DFT results

We ran MS1 on a substitutional gallium impurity at the titanium site in Ti3Se4 (P6_3/m, hexagonal) (doped with 8.33% gallium) and found that its near-Fermi-level density of states (DOS, window half-width ≈ 0.4 eV) is 0.615 states/eV per atom.
We ran r2SCAN+D4 on neutral antisite indium on the gallium sublattice (site 1 of 2) in ordered In0.75Ga0.25Se (P1, triclinic) (32-atom cell, μi = μi(pure element)) (remark: doubtful: it includes the strain energy of another functional's geometry) and found that its E_form is -0.07 eV.
We ran DFT (LDA) on Ta2RuSi2 (C2/m, monoclinic) and found that its near-Fermi-level density of states (DOS, window half-width ≈ 0.2 eV) is 0.413 states/eV per atom.
When the BaRu2O8 (110) surface (C2/m, monoclinic) (slab thickness = 4.7 Å) is calculated with DFT-PBEsol, the surface energy is 0.05 J m-2.
We ran DFT-PBEsol on the Nb2BAs (11-20) surface (P6_3/mmc, hexagonal) (slab thickness = 8.4 Å) and found that its workfunction is 4.12 eV.
When a sheet of TiSnS3Se (Cm, monoclinic) (number of layers: 2) is calculated with DFT (LDA), the near-Fermi-level density of states (DOS, window half-width ≈ 0.2 eV) is 0.289 states/eV per atom.
We ran DFT-HSE06 on the Pd2Au6Al (110) surface (C2/m, monoclinic) (slab thickness = 5.8 Å) and found that its calculated energy gap is 0.00 eV.
When a substitutional tin impurity at the phosphorus site (site 1 of 4) in HgGa4P4Se (Cm, monoclinic) (1 of 12 replaced) is calculated with PET-OMat-S (machine-learned potential), the energy of substitution is 1.56 eV.
We ran EAM (force field) on the (10-10) surface of WCo (R-3m) (6.2 Å film) and found that its surface energy is 2.26 J m-2.
When Ti3Ir2Ga3 (P-62m, hexagonal) is calculated with DFT-r2SCAN, the lattice parameter along the a axis is 7.004 Å and the lattice constant c is 2.962 Å.
When a neutral Pt vacancy (site 3 of 3) in Pt5NiCu6 (Immm) (36-atom cell, from the pure elements) is calculated with DFT-HSE06 (remark: doubtful: it includes the strain energy of another functional's geometry), the E_form is 1.57 eV.
When a substitutional selenium impurity at the iodine site in anti-Ruddlesden-Popper Na4OI2 (1 of 10 replaced) is calculated with HSEsol, the calculated largest energy gap near the Fermi level is 3.244 eV, the calculated HOMO-LUMO gap is 0.000 eV, the total magnetic moment per cell is 1 μ_B and the largest on-site spin moment is 0.295 μ_B.
We ran DFT-PBEsol on Re substituting for Mn in TiMnAl2 (P4/mmm) (1 in 8) and found that its near-Fermi-level density of states (DOS, window half-width ≈ 0.4 eV) is 0.762 states/eV per atom, its spin polarization P close to the Fermi level is -16.29 %, its total magnetic moment per cell is 18.66 μ_B and its largest on-site spin moment is 2.477 μ_B.
When neutral antisite lanthanum on the zinc sublattice (site 2 of 3) in La2RhAu3Zn4 (P-4m2, tetragonal) (simulation box of 30 atoms) is calculated with DFT-r2SCAN, the near-Fermi-level density of states (DOS, window half-width ≈ 0.4 eV) is 0.602 states/eV per atom.
When a (001) film of Hf2Ta3 (around 9 Å thick, {433} surface in the parent cubic setting, substitutional Zr on the outermost Hf sites) is calculated with vdW-DF2, the near-Fermi-level density of states (DOS, window half-width ≈ 0.2 eV) is 1.176 states/eV per atom.
When the Y3AuZn2 (11-20) surface (P-3m1, trigonal) (slab thickness = 12.5 Å) is calculated with DFT-PBEsol, the surface energy is 1.14 J m-2.
When the Hf3RhS6 (11-20) surface (R-3, rhombohedral) (slab thickness = 12.1 Å) is calculated with TM (remark: doubtful: it includes the strain energy of another functional's geometry), the surface energy is 0.91 J m-2.
When the ScNbO4 (010) surface (C2/c, monoclinic) (slab thickness = 5.2 Å) is calculated with DFT-r2SCAN (remark: doubtful: the cells may differ in a second way, such as a distortion that only some of them made, so their differences needn't come from the stated change), the IP is 6.91 eV.
We ran N12 on La2CuGa4Al3 (P-4m2, tetragonal) (remark: doubtful: the average over energy may be far from the value at the Fermi level itself, and can even change the other way) and found that its near-Fermi-level density of states (DOS, window half-width ≈ 0.4 eV) is 0.376 states/eV per atom.
When neutral antisite molybdenum on the vanadium sublattice in V2MoFe (P4/mmm, tetragonal) (simulation box of 32 atoms) is calculated with DFT-PBEsol, the near-Fermi-level density of states (DOS, window half-width ≈ 0.4 eV) is 0.927 states/eV per atom.
When V3Se2S2 (Cm, monoclinic) is calculated with DFT-HSE06 (remark: doubtful: the cells may be in different spin or electronic states, so their differences needn't come from the stated change), the largest on-site spin moment is 2.107 μ_B.
We ran DFT (LDA) on a (100) film of Ba2In3Bi2 (about 12 Å thick (on the ordered crystal's own axes), with Sb for the outermost Bi) and found that its near-Fermi-level density of states (DOS, window half-width ≈ 0.2 eV) is 0.495 states/eV per atom.
We ran PET-OMAD-S (machine-learned potential) on the TaW4Mo (10-10) surface (P-3m1, trigonal) (slab thickness = 11.7 Å) and found that its surface energy is 3.61 J m-2.
We ran r2SCAN-L on a substitutional niobium impurity at the zirconium site in YSc2ZrSb2 (I4mm, tetragonal) (1 of 5 replaced) and found that its energy of substitution is 1.35 eV.